Computed values

r²SCAN predicts that K4CaUSi4O14 (space group P-4n2) has a mean atoms-in-molecules (AIM) charge on K of 0.88 e, a mean atoms-in-molecules (AIM) charge on Ca of 1.66 e, a mean atoms-in-molecules (AIM) charge on U of 3.09 e, a mean atoms-in-molecules (AIM) charge on Si of 3.32 e and a mean atoms-in-molecules (AIM) charge on O of -1.54 e.

r²SCAN predicts that La3Ru (space group Cmcm) has a mean atoms-in-molecules (AIM) charge on La of 0.66 e and a mean atoms-in-molecules (AIM) charge on Ru of -1.97 e.